Calculations on NaLi7O4 [Imm2] with RPA@r2SCAN (remark: doubtful: the cell and its end members may not have kept one structure) yield a ΔE_mix vs. P42/mnm Li2O and P42/mnm Na2O of 28.89 meV/atom.
Calculations on ordered Na1.75Li0.25O [No. 44] with LDA (remark: doubtful: it includes the strain energy of another functional's geometry) yield a ΔE_mix vs. P42/mnm Li2O and P42/mnm Na2O of 21.41 meV/atom.